B for Ge in the film (site 3, with 4 Ti and 3 Si as neighbours) at a contact of amorphous Ti0.50(Si,Ge)0.50 on Si0.5Ge0.5, wide sample 3 was studied in r²SCAN (our DFT code, unrelaxed), where its segregation energy relative to the bulk equals -0.95 eV and its ΔΦBn equals 0.031 eV.
P for Si in plane 5 (site 1, with 4 Si as neighbours) at a contact of amorphous Ti0.33Si0.67 on Si, sample 1 was studied in r²SCAN (VASP, unrelaxed, cells: 4), where its segregation energy relative to the bulk equals -0.56 eV and its ΔΦBn equals -1.163 eV.
B for Si in plane 3 (site 1, with 4 Si as neighbours) at a contact of amorphous Ti0.50Si0.50 on Si, sample 23 was studied in HSE06+SOC, where its segregation energy relative to the bulk equals -0.79 eV and its ΔΦBn equals 0.500 eV.